Cd₃ZnSe₄ in P-43m, aluminum-for-zinc substitution, on 1 of 4 sublattice sites by HSE06 hybrid DFT (remark: doubtful: it includes the strain energy of another functional's geometry) -> substitution energy E_sub 0.74 eV
InGa₄As₄Sb in Cm, (010) surface, 4.1 Å slab by HSE06 hybrid DFT -> electron affinity (EA) 3.49 eV
Pt3Sn2 in Cmcm, neutral H interstitial, 30-atom cell by rMS-RPBEl -> DOS within ~0.4 eV of E_F 0.368 states/eV per atom
Cd₇HgSe₇Te in P3m1, gold-for-cadmium substitution (site 1 of 7), on 1 of 21 sublattice sites by HISS -> computed maximum gap around the Fermi energy 0.968 eV, computed energy gap between occupied and unoccupied states 0.000 eV
MgInAl in P4/nmm, (100) surface, 6.2 Å slab by HSE06 hybrid DFT (remark: doubtful) -> DOS within ~0.2 eV of E_F 0.328 states/eV per atom
BaHf₄S₈ in R-3m, neutral interstitial argon atom, relative to the pure elements, supercell of 26 atoms by r2SCAN meta-GGA -> E_f 0.46 eV
Ni₂AuInSb in P3m1 by PBEsol+DMFT -> highest long-lived on-site d-electron moment in the paramagnetic (PM) phase 0.069 Bohr magnetons, highest instantaneous on-site magnetic moment of the d electrons 0.958 Bohr magnetons, ratio of the quasiparticle effective mass to the band mass 1.247
Pb₂Sn₄S₃Se₃ in P2/m, indium-for-tin substitution (site 1 of 2), on 1 of 8 sublattice sites by BEEF-vdW (remark: doubtful: it includes the strain energy of another functional's geometry) -> substitution energy E_sub 0.27 eV
La6C2BiSb in Fm-3m by MACE-MPA-0 (machine-learned potential) -> polycrystalline transverse sound velocity 1.823 km/s, Θ_D (elastic) 201.5 K
Mn₅Si₃ in P6₃/mcm, tin-for-silicon substitution, on 1 of 12 sublattice sites by HSE06 hybrid DFT (remark: doubtful: it includes the strain energy of another functional's geometry) -> substitution energy E_sub -24.39 eV
CaHSBr in P6₃mc by PET-OMAD-S (machine-learned potential) -> cell volume per atom 24.5 Å3/atom
As₂SSe₂ in C2/m, cadmium-for-arsenic substitution (6-fold site), on 1 of 12 sublattice sites by optB88-vdW (remark: doubtful: it includes the strain energy of another functional's geometry) -> substitution energy E_sub -0.41 eV
ScZrGe in P4/nmm, (001) surface, 15.0 Å film by HSE06 hybrid DFT (remark: doubtful: it includes the strain energy of another functional's geometry) -> specific surface energy 1.01 J m⁻²
NaCl-type cerium monoxide, (001) surface, 7.4 Å slab by HSE03 -> E_vac − E_F 2.13 eV
CrCu₈ in I4/mmm, (100) surface, 7.6 Å slab by PBEsol+DMFT -> highest long-lived on-site d-electron moment in the paramagnetic (PM) phase 4.135 Bohr magnetons, highest instantaneous on-site magnetic moment of the d electrons 4.244 Bohr magnetons
Ga₄GeSb₂Te in I-42m, aluminum-for-gallium substitution, on 1 of 16 sublattice sites by optB88-vdW (remark: doubtful: it includes the strain energy of another functional's geometry) -> substitution energy E_sub -0.26 eV
GeSi₃C₃Sn in P3m1 by GFN1-xTB (tight binding) -> DOS within ~0.4 eV of E_F 0.100 states/eV per atom, polycrystalline shear modulus in the Voigt-Reuss-Hill approximation 68.39 GPa, VRH-averaged elastic modulus E 176.2 GPa, second-order elastic constant C11 229.9 GPa, second-order elastic constant C12 77.53 GPa, second-order elastic constant C13 86.12 GPa
GaAl₃P₂Sb₂ in Cm, (010) surface, 6.2 Å slab by HSE06 hybrid DFT -> computed VBM–CBM gap 0.83 eV
Cu₄ScInAl₂Se₈ in Amm2 by OFR2 (remark: doubtful: it includes the strain energy of another functional's geometry) -> heat of formation -0.71 eV atom⁻¹
K₂RuBr₆ in C2/m by DFT (PBEsol) -> magnetization M 0.22 μ_B/atom
CoPt in I4₁/amd, (101) surface, 10.0 Å slab by DFT-LDA -> DOS within ~0.2 eV of E_F 1.542 states/eV per atom, near-E_F spin polarization -61.26 %, largest local magnetic moment (spin contribution) 1.930 Bohr magnetons
Sr₄RhAg₂ in C2/m, (110) surface, 8.8 Å slab by r2SCAN meta-GGA -> average distance from each atom to its closest neighbor 2.934 Å, geometric slab thickness excluding atomic radii 7.677 Å, shortest interatomic distance d_min 2.834 Å
Zr₅Sn₄ in P6₃/mcm by TM -> DOS within ~0.4 eV of E_F 0.598 states/eV per atom
HgTl, (110) thin film, approx. thickness 11 Å, Li instead of the outermost Hg by HSE06 hybrid DFT -> computed VBM–CBM gap 0.00 eV